First-principles data

Compound; Symmetry; Theory; Remark; Result
Sc3O; P6_322; DFT (LDA); -; density of states N(E) averaged over approximately EF ± 0.2 eV 1.475 states/eV per atom
C2H8Cl2N4S2Zn; P-1; optB88-vdW; doubtful: it includes the strain energy of another functional's geometry; E_f -0.44 eV per atom